compound, space group, system, functional, remark, result
CuAl₂, I4/mcm, "Si diffusion via vacancies, Al-substitutional, in a pair with V_Al, rich limits at Δμi = 0 or zero vacancy formation energy, whichever is reached first, without other compounds", r²SCAN, this method missed its lab check; an upper bound; diffusion in real samples may be far faster, "activation energy of diffusion with equilibrium vacancies, Cu-rich 1.85 eV; activation energy of diffusion with equilibrium vacancies, Al-rich 2.09 eV"
"indium gallium oxide (amorphous, 3 In per 1 Ga)", -, "In atom (neighbours O at 2.12, 2.13, 2.27 and 2.34 Å; H at 1.69 Å; nearest metal In at 3.23 Å; 1.69 Å from the defect) at interstitial H (charge -1; as H on metal; nearest metals In at 1.7 Å, Ga at 2.3 Å, In at 3.0 Å, Ga at 3.2 Å and Ga at 3.2 Å)", r²SCAN ΔSCF, "not checked against measurements; a learned potential made the glass; the structure isn't a minimum in HSE06; usually not the lowest form at this charge; includes a lasting rearrangement of the glass; without the cell's charged background, about 0.2 eV higher per unit of positive charge", ΔBE(In 3d) relative to the In mean in the defect-free film 0.06 eV
Ti(CH3)2 adsorbed on Si-terminated C54-TiSi2(111), -, -, rev-vdW-DF2, -, shortest adsorbate-to-substrate Ti–Si bond distance 2.58 Å; nearest-neighbour distance from adsorbate Ti to surface Ti 2.72 Å; shortest adsorbate-to-substrate C–Si bond distance 1.99 Å; length of the longest Ti-C bond within the adsorbed species 2.55 Å; length of the longest C-H bond within the adsorbed species 1.11 Å
Mg in place of one Pd atom 3.9 Å below the Pd(100) surface, -, -, rev-vdW-DF2, -, Δz of Mg from the topmost clean-surface atoms (positive outward) -3.87 Å; Mg offset from the lattice site 0.01 Å; Mg–Pd nearest-neighbour distance 2.75 Å; Bader charge on Mg 1.54 e; largest host-lattice atomic displacement u_max 0.04 Å
short-circuited Pt(111)/wurtzite Al₀.₆₇Sc₀.₃₃N(0001)/Pt(111) capacitor, -, "monodomain ferroelectric 12 cation layers thick, fcc Pt strained to be commensurate with it, less abundant cation ordered into zigzag chains, sharp interfaces", HSE06 band edges on the r²SCAN+rVV10 line-up, this method missed its lab check, EC − EF at the interface that the polarisation points away from 2.20 eV; electron barrier height for polarization directed toward the interface 2.53 eV; hole barrier height for polarization directed away from the interface 2.04 eV; Φp (P pointing toward the interface) 1.71 eV
amorphous HfO₂ film surface with an areal OH density of 6.7/nm², -, "reaction [C4H4N]* + HfCl4 → Cl* + [C4H4N]HfCl3 at a full inhibitor layer of pyrrole (bound by pyrrole + OH* → C4H4N* + H2O; 3.3 per nm²), A = 1.19 nm², P = 10 Pa", transition-state theory on ωB97M-V//r²SCAN+rVV10, "not checked against measurements; from a constrained structure, not a true saddle; one patch of a glass that a learned potential made; the products lie above the transition state; with estimated vibrations", "Arrhenius activation energy at 250 °C, relative to the adsorbed state 0.42 eV; log10 of the first-order rate constant for reaction of the adsorbed species, in s⁻¹, at 250 °C 9.0; lg of the reactive collision probability at the surface at 250 °C -0.1"
"W (110), bare", -, "(ethylcyclopentadienyl)(pyrrolyl)ruthenium adsorbed, A = 1.13 nm², P = 10 Pa", transition-state theory on optB88-vdW//r²SCAN+rVV10, not checked against measurements; crowded by its periodic images; the adsorbed molecule has a nearly broken bond, "log10(equilibrium coverage) of the molecularly adsorbed species at 250 °C, as a fraction of sites and with reactions neglected 0.0"
"tetragonal (P42/nmc) Hf₀.₅Zr₀.₅O₂ co-doped with Al on 6.25% and Ce on 3.12% of the cation sites, with compensating vacancies on 1.56% of the O sites", -, "stress-free, Zr₁₅Hf₁₄Al₂CeO₆₃ SQS supercell, one configuration", r²SCAN+rVV10, "the tetragonal cell is distorted, and is tetragonal only on average", effective coordination number of Al 4.0; mean bond length of aluminum atoms 1.795 Å; effective coordination number of Hf 6.5; mean bond length of hafnium atoms 2.127 Å; effective coordination number of Zr 6.5; mean bond length of zirconium atoms 2.142 Å
bare (111)-oriented iridium surface, -, "C atom (bonded to H, 2 C and Mg; one of 4 alike) of intact adsorbed MgCp2, surface concentration Γ = 0.98 nm⁻²", r²SCAN on r²SCAN+rVV10 geometries, "partly dissociated, with a bond stretched by over 18%; a charge-transfer final state, so the main line may lie higher", "QTAIM charge of C in the presence of the core hole, including the hole's charge -1.29 e; ΔN_Bader of the adsorbate (core-hole state minus ground state, overestimates charge transfer) 0.70"
SiC, P6₃mc, "Al replacing Si at an edge-type threading dislocation with an a-type Burgers vector, 4H stacking, [0001] line with b = 1/3⟨11-20⟩, glide on (1-100), lowest-energy reconstruction found for the core, single defect per 10.1 Å length of dislocation", r²SCAN, this method missed its lab check in Si; may not be converged with the cell's size; a better reconstructed core would probably bind less, "segregation energy to the dislocation with EF at VBM + 0.69 eV, sign chosen so that positive means attraction 1.58 eV; segregation energy to the dislocation with EF at VBM + 1.38 eV, sign chosen so that positive means attraction 1.26 eV"
wurtzite AlN, P63mc, "interstitial As, charge -1, no free-carrier scattering, averaged over directions", HSE06 (partly with r²SCAN force constants) + T-matrix and Boltzmann transport, "the same calculation in r2SCAN missed its lab check on dopants that give free carriers; the defect's scattering is probably a little low; rough, as it's largely extrapolated to long waves; rough, as a distortion around the defect is nearly unstable", "κph (T = 300 K, n_def = 1 × 10²¹ cm⁻³) 17.5 W m⁻¹ K⁻¹"
layer of surface-bound C₆H₆ on a (110) slab of tetragonal MoSi₂ terminated by both Mo and Si atoms, -, surface cell area 1.25 nm², rev-vdW-DF2, -, "work function at an adsorbate density of 3.2 nm⁻² 3.44 eV; adsorbate Bader charge, averaged over the adlayer, at 3.2 adsorbates/nm² -0.06 e"
the gas-phase dissociation ZrCl2I → ZrClI + Cl, -, -, ωB97M-V//ωB97X-D3(BJ), not checked against measurements, D_0 5.23 eV
"La-doped polar orthorhombic ZrO₂ (Pca2₁) with La on 6.25% of cation sites, compensating vacancies on 1.56% of O sites, and the dopants filling adjacent cation planes normal to b in turn", -, "polarization flipped uniformly in a stress-free Zr₃₀La₂O₆₃ cell, Pbcm route with oxygen moving to the other side of the cation planes", r²SCAN, the same calculation in r2SCAN+rVV10 missed its lab check; real films switch at far lower fields, "intrinsic switching field from the maximum slope of the energy path, forward 15.9 MV/cm; intrinsic coercive field for backward switching, from the steepest slope of the energy path 15.9 MV/cm"
an isolated pair of neutral K and Ba atoms, -, "lowest electronic state found, spin-unrestricted", scalar-relativistic r²SCAN, "spin-contaminated, so the true ground state's may differ", number of unpaired electrons (nα − nβ) at r = 3 Å 1; number of unpaired electrons (nα − nβ) at r = 3.25 Å 1; number of unpaired electrons (nα − nβ) at r = 3.5 Å 1
low-density amorphous SiO₂ network, -, "one Ar atom, lowest-energy interstitial site of one cell, centre 3.52 Å from the nearest pristine host atom, shortest contact with the host Ar···O 3.52 Å, static configuration", r²SCAN+rVV10, the glass is a bond-switching model, "largest harmonic wavenumber of the guest species with the host immobilized 40 1/cm; 2nd largest harmonic wavenumber of the guest species with the host immobilized 30 1/cm; ω_harm of the guest (3rd highest mode, fixed host) 30 1/cm"